Simulation summary

| formula | system | functional | chlorine-hydrogen distance in the activated complex (bond being broken) [Å] | abs(ν_imag) at the TS, rigid slab [cm⁻¹] | net charge on the adsorbate at the saddle point (Bader partitioning) [e] | ZPE correction to the forward barrier [eV] |
|---|---|---|---|---|---|---|
| the reaction HCl* → Cl* + H* on Ru/Si-terminated CsCl-type RuSi(110) precovered with 6.2 P per nm² | 0.97 nm² cell | rev-vdW-DF2 | 1.53 | 333 | -0.21 | -0.07 |